Compound  Symmetry  System  Functional  Remark  γ_surf [J/m²]
cubic nickel aluminum phosphide NiAlP  F-43m  (110) slab, 7.7 Å film  LDA  doubtful: it includes the strain energy of another functional's geometry  1.42
orthorhombic VMo2 intermetallic  Cmcm  (110) slab, 12.0 Å film  PBEsol  -  3.60
monoclinic Ca2GaGeAs  P21/m  (010) slab, 4.1 Å film  TM  doubtful: it includes the strain energy of another functional's geometry  0.73
monoclinic cobalt manganese sulfide CoMnS3  P21/m  (100) slab, 11.3 Å film  PBEsol+SOC  -  0.80
tetragonal Fe5Pt2Pd2Ni intermetallic  P4mm  (110) slab, 7.5 Å film  HSE12  doubtful: it includes the strain energy of another functional's geometry  1.65
orthorhombic BaCa2Sn intermetallic  Cmcm  (001) slab, 18.0 Å film  PBEsol  -  0.62
monoclinic potassium silver indium chloride KAgInCl6  C2  (100) slab, 6.9 Å film  LDA  doubtful: it includes the strain energy of another functional's geometry  0.22
monoclinic ZrTi2Nb6 intermetallic  C2/m  (110) slab, 8.3 Å film  PET-MAD-S 1.6 (machine-learned potential)  -  2.34
orthorhombic yttrium platinum germanide YPt4Ge  Pmma  (001) slab, 13.7 Å film  HISS  doubtful: it includes the strain energy of another functional's geometry  0.99
RuIr4Co3  P4/mmm  (110) surface, 7.5 Å film  PBEsol  -  3.26
rhombohedral CoNiCu2 intermetallic  R3m  (11-20) slab, 7.4 Å film  PBEsol  -  2.36
RuPS  P21/c  (100) surface, 5.3 Å film  SevenNet-l3i5 (machine-learned potential)  -  0.91